DFT results

At the DFT (PBEsol) level, Mo–vacancy pair on the Si sublattice in moly disilicide in No. 139 (remark: the same calculation in r2SCAN missed its lab check on diffusion in compounds; a lower path may exist; uses lower magnetic states in which it wasn't relaxed; may not be converged with the cell's size) shows a Q∥c (formation plus migration), stoichiometric crystal at 300 °C of 8.45 eV.